DFT results

compound & case & theory & remark & overall permeation barrier along the optimal minimum-energy path (MEP) through the glass, referenced to the isolated gas species (5-cell median) [eV] & median percolation barrier for diffusion through 5 glass cells, each measured from its deepest site [eV] \\
\hline
amorphous Si$_{36}$N$_{22}$C$_{28}$H$_{54}$ (SiCN:H, [H] = 39 at.%) & one HCl molecule & PBE0-D3(BJ) on r2SCAN+rVV10 geometries & not checked against measurements; the glass is a bond-switching model; for the intact gas, which may also react with the glass; in some cells what the saddle joins is unconfirmed, or the top is approximate, as no saddle converged, or the gas reacts beyond the saddle, or one of the path's saddles is unconfirmed, so the barrier may be too low & 0.60 & 0.99 \\